Simulation summary

Q: What does HSE06 give for the (1 0 1) surface plane of Fe₆Co₂N (iron cobalt nitride) (I4/mmm, #139) (8.2 Å film) (remark: doubtful: it includes the strain energy of another functional's geometry)?
A: The E_surf is 2.1 J m-2.

Task: estimate the PBEsol result for the (1 0 0) surface plane of CrPd₈ intermetallic (I4/mmm, #139) (12.3 Å film) (remark: not the ground state).
Answer: E_surf 2.1 J m-2